We ran r2SCAN ΔSCF on r2SCAN+rVV10 geometries on a C atom (bonded to 3 H and C) of intact adsorbed acetic acid on HfO2(-111) (monoclinic, clean surface) (areal coverage of 0.76 per square nanometer) (remark: not checked against measurements; at best metastable, as a reacted form is lower) and found that its C 1s XPS chemical shift referenced to the C atom bonded to C and 3 H in the free AcOH molecule is -1.50 eV, its initial-state contribution to the C 1s core-level shift relative to C bonded to 3 H and C in gas-phase AcOH is -0.19 eV and its relaxation contribution to the C 1s chemical shift, referenced to carbon bonded to 3 H and one C in the free AcOH molecule is -1.31 eV.
We ran r2SCAN-D4//ωB97X-D3(BJ) on gaseous CHFBr (name: bromofluoromethyl radical) and found that its ionization energy (adiabatic) is 8.40 eV.
When the reaction CH2CNC* → CH2C* + CN* on Rh(111) is calculated with RPBE//rev-vdW-DF2, the Ea from the adsorbed reactant is 0.54 eV.
We ran DD-r2SCAN + one-dimensional multiphonon theory with HSE06 coupling on a pair made of the H interstitial and a vacant Zn site in monoclinic IGZO (InGaZnO4) (P2/m, no. 10) (cation-ordered structure, total magnetic moment 1 μB for q = +2 and 0 μB for q = +1) (remark: the carrier changes its orbital on the way; other routes probably dominate; depends on where the coupling is taken; such values missed their lab check badly, and real capture can be far faster) and found that its direct multiphonon-emission cross section for conduction-band electron capture at 300 K, q = +2 is 7.5e-22 cm².
We ran transition-state theory on ωB97M-V//r2SCAN+rVV10 on the reaction Mo(MeCp)(CO)2(NO) → Mo(MeCp)(CO)(NO)* + CO (Mo(MeCp)(CO)2(NO) = dicarbonyl(methylcyclopentadienyl)(nitrosyl)molybdenum) at a full inhibitor layer of bis(dimethylamino)dimethylsilane (bound by SiMe2(NMe2)2 + H* → SiC4H12N* + C2H7N; 1.8 per nm²), less one molecule per cell, on non-crystalline Al2O3 with 7.2 surface OH groups per square nanometer (lateral cell area 1.11 nm², under 10 Pa of gas) (remark: not checked against measurements; an unconfirmed saddle; one patch of a glass that a learned potential made; the slab has a lower form; with estimated vibrations) and found that its Arrhenius activation energy Ea with the adsorbed state as initial state, T = 250 °C is 1.23 eV, its log10[k(250 °C)/s⁻¹] for the adsorbed precursor state reacting is 1.3, its log10 of the backward rate constant (s⁻¹) at 250 °C is 3.3 and its lg of the reactive collision probability at the surface at 250 °C is -6.3.
When θ-copper dialuminide is calculated with RPBE, the ΔV/V relative to rev-vdW-DF2, relaxed cells is 3.0 %.
We ran r2SCAN on r2SCAN+rVV10 geometries on a C atom (in C6H15NSi; bonded to H, N and 2 C; one of 2 alike) of reacted SiH3(NiPr2) (split into C6H15NSi (on Al and Ru) and 2 × H (on Ru)) on clean RuAl(110) surface (areal coverage of 1.00 per square nanometer) (remark: other products may be lower) and found that its ground-state partial charge on C from Bader analysis is 0.35 e, its final-state partial charge on C from Bader analysis, including the charge of the core hole is -0.74 e, its adsorbate Bader electron gain in the core-hole state (overstates charge transfer) is 0.57 and its full span of initial-state C 1s XPS shifts within the set of like atoms (highest − lowest) is 0.18 eV.
When an N atom (in C6H16NSi; bonded to 2 C and Si) of reacted SiH3(NiPr2) (split into C6H16NSi (on Cu) and H (on Cu)) on clean Cu(111) surface (areal coverage of 1.14 per square nanometer) is calculated with RPBE ΔSCF on r2SCAN+rVV10 geometries (remark: its lab check passed, but had no case like this; other products may be lower), the EB(N 1s) (EF = 0, calibrated to one experimental line) is 397.91 eV.
When the gas-phase electron-impact dissociative ionization e + GeH(OH) → GeH⁺ + OH + 2e is calculated with PBE0-D3(BJ)//ωB97X-D3(BJ) (remark: not checked against measurements), the 0 K thermochemical threshold energy is 12.00 eV.
When wurtzite Al0.75Sc0.25N with 8.33% Ga on the cation sublattice ((0001)-oriented film at -2% biaxial strain, single Al32Sc12Ga4N48 special quasirandom structure) is calculated with r2SCAN+rVV10, the effective CN of Al is 4.0, the mean bond length of aluminum atoms is 1.886 angstrom, the effective CN of Ga is 4.0, the mean bond length of gallium atoms is 1.941 angstrom, the effective CN of Sc is 4.0 and the mean bond length of scandium atoms is 2.054 angstrom.
We ran rev-vdW-DF2 on the band of the antisymmetric deformation of SiH3 bonded to Sn (2 modes per cell) at the reacting site after the step SiH4(g) → SiH3* + H* (at the two atoms of one dimer (bare Si and bare Sn)) on bare silicon (001) surface with a 2×1 reconstruction (simulation cell of 2.4 nm²) (remark: the product may have lower forms) and found that its intensity-weighted band centre (harmonic) is 905 cm-1.
We ran r2SCAN+rVV10 on a Cl atom (in Cl3Hf; bonded to Hf, and to Si of the surface; one of 3 alike) of the adsorbed product of the step HfCl4 → HfCl3* + Cl* on bare (0001)-oriented β-Si3N4 surface (areal coverage of 0.67 per square nanometer) (remark: the surface is metastable, as it has a lower form; the product may have lower forms) and found that its chlorine–hafnium bond length is 2.67 angstrom, its length of the Cl-Si bond to the substrate is 2.16 angstrom and its height above the topmost non-hydrogen atom of the adsorbate-free surface is 1.6 angstrom.
We ran r2SCAN meta-GGA on Ir migration by the vacancy mechanism in Ir (Fm-3m) (self-diffusion) and found that its defect-induced volume change upon relaxation, lowest-energy state is -5.3 Å3 and its transition-state relaxation volume is -1.8 Å3.
We ran B2GP-PLYP-D3(BJ)//ωB97X-D3(BJ) on the unimolecular gas-phase decomposition of RuF(CO)3 to RuF(CO)2 + CO (remark: not checked against measurements) and found that its dissociation energy at 0 K is 1.10 eV.
When an O atom (bonded to 1 Ga and 3 Zn; to 1 In, 1 Ga and 2 Zn without the defect; 2.20 Å from the defect) at an O vacancy (charge +2; the missing O was bonded to 1 In, 1 Ga and 1 Zn; nearest metals Zn at 1.7 Å, Ga at 2.0 Å, In at 2.3 Å, Ga at 2.6 Å and Ga at 2.8 Å) in a-In–Ga–Zn–O with cation ratio In:Ga:Zn = 1:3:2 is calculated with LAK on r2SCAN geometries (remark: such values missed their lab check; a learned potential made the glass), the ¹⁷O quadrupole coupling C_Q (eQV_zz/h) is 2.78 MHz.
We ran binary-encounter-Bethe (BEB) theory on Hartree-Fock orbitals with an ωB97M-V threshold on gaseous MgBr(OH) (name: bromo(hydroxo)magnesium) (remark: not checked against measurements) and found that its maximum total EI cross section is 8.49 Å² and its E(σ_max) for electron-impact ionization is 64 eV.
We ran HSE06 on r2SCAN+rVV10 geometries on tetragonal (P42/nmc) Hf0.5Zr0.5O2 with Ca on 3.12% of the cation sites and compensating vacancies on 1.56% of the O sites (clamped to the polar phase's (111) plane at +1% biaxial strain, in its own lowest orientation, one quasi-random Zr16Hf15CaO63 cell) (remark: not checked against measurements) and found that its calculated VBM–CBM gap (counting any defect levels) is 5.64 eV.
When the cleavage of an isolated Cu(NH3)⁻ ion into Cu⁻ and neutral NH3 is calculated with ωB97M-V//ωB97X-D3(BJ) (remark: not checked against measurements; the ion is at best metastable), the dissociation energy at 0 K is -0.33 eV.
When an O atom (neighbours Ga at 1.86 Å (which has 5 O), Zn at 1.98 Å (4 O), Zn at 2.16 Å (5 O), In at 2.21 Å (5 O)) in a-In–Ga–Zn–O with cation ratio In:Ga:Zn = 3:1:2 (non-defective cell, melt-quench realization 2, spectrum broadened by 1 eV, photon energies calibrated using the experimental ZnO peak) is calculated with r2SCAN with a full core hole (remark: not checked against measurements; a learned potential made the glass), the peak absorption cross section at the oxygen K edge (1st peak out of 4) is 1.22 Mb, the oxygen K-edge photoabsorption cross section at peak 2 of 4 is 0.71 Mb, the peak absorption cross section σ_peak at the oxygen K edge (3rd peak out of 4) is 0.77 Mb and the O K-edge XAS peak cross-section (peak 4 of 4) is 0.35 Mb.
We ran ωB97M-V//ωB97X-D3(BJ) on the gas-phase dissociation GeMe3(acac)⁺ (in loosely held pieces) → GeMe3⁺ + acac (acac: acetylacetonato) (remark: not checked against measurements) and found that its dissociation energy at 0 K is 2.10 eV.
When a neutral Rb atom interacting with a neutral I atom in vacuum (lowest state found, head-on (180° c.m. scattering), c.m. energies) is calculated with scalar-relativistic ωB97M-V (remark: not checked against measurements), the closest-approach distance at 1000 eV is 0.699 angstrom and the closest-approach distance at 3000 eV is 0.4899 angstrom.
We ran r2SCAN+rVV10//rev-vdW-DF2 on the dissociation step cyclo[C(CH2CH3)(SiCl2)CHCHCHCH]_ads → CpEt_ads + SiCl2_ads on the NiSi2(111) slab terminated by Si (remark: not checked against measurements) and found that its reaction energy for separately adsorbed reactants and products is 0.29 eV.
When an O atom (bonded to 2 Ga and 1 Zn; 2.17 Å from the defect) at an O vacancy (charge +2; the missing O was bonded to 2 Ga and 1 Zn; nearest metals Zn at 1.9 Å, Ga at 2.2 Å, Zn at 2.5 Å, Zn at 2.6 Å and Ga at 2.9 Å) in a-In–Ga–Zn–O with cation ratio In:Ga:Zn = 1:1:2 is calculated with r2SCAN meta-GGA (remark: not checked against measurements; a learned potential made the glass; includes a lasting rearrangement of the glass; without the cell's charged background, about 0.2 eV higher per unit of positive charge; with the core hole its sign may differ), the O 1s binding energy shift in the initial-state approximation, relative to the O mean in the pristine film is -0.10 eV and the ΔEB(O 1s, initial state) with respect to the same site in the defect-free cell is 0.62 eV.
When a C atom (bonded to H, 2 C and Hf; one of 5 alike) of intact adsorbed HfCp(NMe2)3 on pristine CoSi2(111) terminated by a complete Si–Co–Si triple layer (areal coverage of 0.91 per square nanometer) is calculated with r2SCAN+rVV10, the carbon–hydrogen bond length is 1.08 angstrom, the minimum C–C bond length is 1.40 angstrom, the longest C–C bond length is 1.42 angstrom, the carbon–hafnium bond length is 2.64 angstrom and the height above the topmost non-hydrogen atom of the adsorbate-free surface is 4.6 angstrom.
We ran r2SCAN on HSE06 geometries on a vacant Si site in zircon-type hafnium orthosilicate (charge +1, spin 3/2, about Cs symmetry, nucleus: O with 1 Si at 1.78 Å and 2 Hf at 2.20 to 2.29 Å, 4.59 Å from the atom with the most spin, mean of 2 alike) (remark: this charge is never the stable one; a lower, rearranged state exists; the state is in doubt; the ground state is unsure; in a test radical the isotropic part was over 25% off the all-electron value) and found that its Fermi contact hyperfine coupling a_iso of ¹⁷O is -25.2 MHz and its ¹⁷O anisotropic hfi parameter (A∥ − a)/2 is -24.0 MHz.
When Cr migration by the vacancy mechanism in hcp Ru (P63/mmc) (path: the lowest for long-range travel, on Ru's site, paired with a vacancy of Ru) is calculated with r2SCAN meta-GGA (remark: a rival form or path lies close; the same calculation in PBEsol missed its lab check), the ΔVm (> 0 if the migration barrier rises under compression) is 1.9 Å3, the strain derivative of the migration barrier for biaxial strain in the (001) plane (tensile positive) is -62 meV/%, the smallest signed change in migration barrier per unit tensile strain over all orientations, uniaxial stress along [100] is -53 meV/% and the max. dE_m/dε over orientations (uniaxial stress ∥ [100], tensile ε > 0) is 20 meV/%.
When a Si atom (bonded to 3 Si at 2.35 to 2.51 Å; 1.9 Å from the defect's centre; 5.8 Å into the Si from the interface) at a Si vacancy (charge 0; 5.1 Å into the Si from the interface) in a stack of Si4O5N2 on Si(001) is calculated with PBEsol ΔSCF on HSE06 geometries (remark: atoms' shifts narrowly missed their lab check; one small model of the interface; the frozen core made Si's shifts 12% too large in test molecules), the EB(Si 2p, with defect) − EB(Si 2p, same atom without defect) is 0.27 eV, the initial-state part of the defect-induced Si 2p BE shift (same atom, with vs. without the defect) is 0.58 eV and the final-state relaxation contribution to the Si 2p BE shift vs. the same atom with no defect is -0.31 eV.
We ran r2SCAN ΔSCF on r2SCAN+rVV10 geometries on a Sn atom (in a molecule with no bond to the surface; bonded to 4 N) of intact adsorbed Sn(NMe2)4 on low-cristobalite SiO2 (101) facet terminated by single silanols at 4.9/nm² (areal coverage of 0.61 per square nanometer) (remark: not checked against measurements) and found that its core-level Sn 3d5/2 binding-energy shift (relative to Sn bonded to 4 N in gaseous Sn(NMe2)4) is 1.28 eV, its initial-state part of the Sn 3d5/2 shift (relative to Sn bonded to 4 N in gaseous Sn(NMe2)4) is 1.89 eV and its final-state (screening) part of the Sn 3d5/2 shift (relative to Sn bonded to 4 N in gaseous Sn(NMe2)4) is -0.61 eV.
We ran ωB97M-V//ωB97X-D3(BJ) on gas-phase elimination of atomic chlorine from MnCl(CO)4⁺ yielding Mn(CO)4⁺ (remark: not checked against measurements; far from the other functionals; a ground state's spin is unsure) and found that its dissociation energy at 0 K is 3.23 eV.
We ran optB88-vdW//rev-vdW-DF2 on adsorbed SiH3I on Ni/Si-terminated NiSi(111) (remark: the same calculation in rev-vdW-DF2 missed its lab check on binding energies) and found that its G_ads (harmonic), 10 Pa, 200 °C is 0.57 eV, its G_ads (harmonic), 10 Pa, 300 °C is 0.80 eV and its G_ads (harmonic), 10 Pa, 400 °C is 1.02 eV.
We ran r2SCAN+rVV10//rev-vdW-DF2 on the reaction Ni(iPr-dad)2* → Ni(CH3CH(CH2)NCHCHNCH(CH3)CH3)(iPr-dad)* + H* on Ni-terminated δ-Ni2Si(100) (axes b < a < c) (iPr-dad: 1,4-diisopropyl-1,4-diazabutadiene) (remark: the same calculation in rev-vdW-DF2 missed its lab check; the barrier may be too low, as DFT didn't follow the whole path) and found that its energy of the activated complex relative to the reactant in the gas phase is -1.85 eV.
When hydrogen interstitial defect in amorphous In-Ga-Zn oxide of metal composition In:Ga:Zn = 2:2:1 (mean value over samples) is calculated with HSE06 (relaxed in HSE06) + transition-state theory with r2SCAN prefactors (remark: a learned potential made the glass; the activation energy is too high, to judge by measurements), the log10(D [cm²/s]) (q = +1, T = 100 °C) is -18.4, the log10(D [cm²/s]) (q = +1, T = 200 °C) is -14.8, the log10(D [cm²/s]) (q = +1, T = 300 °C) is -12.4 and the log10(D [cm²/s]) (q = +1, T = 400 °C) is -10.8.